Computed values

Formula	Case	Theory	Remark	Result
tetragonal P42/nmc Hf0.5Zr0.5O2 with N occupying 3.12% of anion sites and compensating V_O on 1.56% of O sites	in-plane lattice fixed to the polar phase's (001) plane at 0% biaxial strain, most stable orientation of this phase, one Hf16Zr16O61N2 special quasirandom structure	r²SCAN	the same calculation in r2SCAN+rVV10 missed its lab check; the tetragonal cell is distorted, and is tetragonal only on average; linear only in small fields	mean static dielectric constant at fixed strain 70.8; static relative permittivity perpendicular to the film plane, strain held fixed, 4-fold axis lying in the plane 149.1; lowest principal static κ at fixed strain 19.6; intermediate principal clamped static permittivity ε^S 43.4; ε_max^S (static, largest principal value) 149.4
Hf0.5Zr0.5O2, polar orthorhombic phase (Pca21)	(011) film, +1% biaxial strain, one Hf16Zr16O64 SQS	r²SCAN	not checked against measurements	mean static dielectric constant at fixed strain 24.7; film k value (static, out-of-plane, fixed strain) 26.0; ε_∞ (mean) 4.87; static k value along the long a-axis at fixed strain 21.2; strain-clamped static dielectric constant ε_bb 26.8; static k value along the polar c axis at fixed strain 26.1